1. V_N–H pair near the Si3N4/GaN heterointerface on the polar faces, 3.9 Å into the GaN from interface 1, the Ga face, (0001), of GaN against Si3N4: HISS (remark: one site in one model; the passivant doesn't stay bonded at the defect; not checked against measurements) binding energy with respect to atomic H (positive = exothermic binding), q = +2 → +2 3.45 eV, H BE w.r.t. isolated atom (Fermi level at GaN VB maximum, positive = bound) 2.54 eV, binding energy relative to an isolated H atom with the Fermi level at midgap of GaN (positive = bound) 2.26 eV
2. antipolar orthorhombic (Pbca) Hf0.75Zr0.25O2 with Si on 6.25% of the cation sites, stress-free, one quasi-random Hf23Zr7Si2O64 cell: r2SCAN+rVV10 effective coordination number around Si 4.6, mean bond length at Si sites 1.762 Å, effective coordination number around Hf 6.8, mean bond length at Hf sites 2.129 Å, effective coordination number around Zr 6.8, mean bond length at Zr sites 2.145 Å